First-principles data

Compound  System  Theory  Remark  Bader charge of the reacting W atom at the transition state [e]  Bader charge of the reacting C atom at the transition state [e]  Bader charge of the reacting H atom at the transition state [e]
bare tungsten(110)  reaction Hf(NEtMe)4 → C12H31HfN4* + H* (by C-H scission; Hf(NEtMe)4 = tetrakis(ethylmethylamido)hafnium) at a full inhibitor layer of bis(dimethylamino)dimethylsilane (bound by SiMe2(NMe2)2 → SiC4H12N* + C2H6N*; 1.3 per nm²), 1.48 nm² cell  r²SCAN+rVV10  an unconfirmed saddle  0.03  0.46  -0.33